Computed values

formula & system & method & remark & result \\
\hline
methylated a-SiO2 slab modeling SiOCH, bearing 2.8 Si-CH3 groups and 1.4 OH groups per nm² & reaction O-H* + Ru(tmm)(CO)3 → O-Ru(CO)3(tmm·H)* (Ru(tmm)(CO)3 = tricarbonyl(trimethylenemethane)ruthenium) at a full inhibitor layer of (dimethylamino)dimethyl(octyl)silane (bound by SiMe2(nOct)(NMe2) + H* → SiC10H23* + C2H7N; 0.7 per nm²), slab cell with a surface area of 1.45 nm² & optB88-vdW//r²SCAN+rVV10 & not checked against measurements; one patch of a glass that a learned potential made; the slab may have a lower form & ETS − E(separated reactants) 1.89 eV; Ea from the adsorbed state 2.62 eV; transition-state destabilization by the inhibitor (positive if raised), inhibited minus uninhibited surface at their respective best sites 1.67 eV; reaction energy from the separated reactants to the adsorbed products 1.06 eV \\
a-Si3N4 with 4.3 NH2/nm² and 4.3 NH/nm² & reaction N-H* + Ti(NMe2)4 → N-Ti(NMe2)3* + HNMe2 (Ti(NMe2)4 = tetrakis(dimethylamido)titanium) at a full inhibitor layer of acetylacetone (enol) (bound by Hacac + NH2* → C5H7O2* + NH3; 3.4 per nm²), less one molecule per cell,, slab cell with a surface area of 1.16 nm² & HSE06-D3(BJ)//r²SCAN+rVV10 & not checked against measurements; a higher saddle may lie on the way; from a constrained structure, not a true saddle; its edge-sharing tetrahedra may be unusually reactive; one patch of a glass that a learned potential made; the slab has a lower form & ETS − E(separated reactants) 2.25 eV; Ea from the adsorbed state 2.73 eV; transition-state destabilization by the inhibitor (positive if raised), inhibited minus uninhibited surface at their respective best sites 2.73 eV \\